Computed values

rearranged form of amorphous InGaZnO4 with OH, after replacing 6.9 OH per nm² by Cl, reaction OH(surface) + 1/2 Cl2(g) → Cl(surface) + 1/2 O2(g) + 1/2 H2(g), 1.16 nm² cell
functional: RPBE//r²SCAN+rVV10
remark: not checked against measurements; a rebuilt layer, which a real surface needn't reach; one patch of a glass that a learned potential made
average reaction energy from zero to this coverage: 1.17 eV

RuHCl3* + H* → RuCl3* + H2* step on the (0001) surface of Ru
functional: rev-vdW-DF2
remark: this method missed its lab check; only an estimate, as no saddle converged; further bonds break past the saddle
activation energy Ea (reference: reactants adsorbed separately): 1.22 eV